[DD-PBE0 on HSE06 geometries] GaAs (gallium arsenide), Ga antisite on the As site next to a Ga antisite on the As site, charge +1, spin 1/2, about Cs symmetry, nucleus: Ga with 4 Ga at 2.56 to 2.91 Å, part of the defect and with the most spin (remark: the ground state is unsure; the isotropic part lacks core polarization): ⁶⁹Ga isotropic hyperfine coupling = -119 MHz, Ga-69 dipolar hyperfine constant A_dip (A∥ = A_iso + 2A_dip) = 71.5 MHz